We ran r2SCAN meta-GGA on a Zn atom (bonded to 5 O; 3.59 Å from the defect) at interstitial H (charge -1; as a hydroxyl; nearest metals In at 2.5 Å, Ga at 2.5 Å, Ga at 2.6 Å, Zn at 2.6 Å and In at 3.1 Å) in low-density a-InGaZnO4 model with ρ = 5.53 g·cm⁻³ (remark: not checked against measurements; a learned potential made the glass; metals trap two of the electrons, and in HSE06 such forms are almost never as stable as charge +1; includes a lasting rearrangement of the glass; without the cell's charged background, about 0.2 eV higher per unit of positive charge; with the core hole its sign may differ) and found that its Zn 1s binding energy shift without final-state effects, relative to the Zn average in the defect-free film is -0.26 eV and its initial-state ΔBE(Zn 1s) vs. the same atom without the defect is 0.03 eV.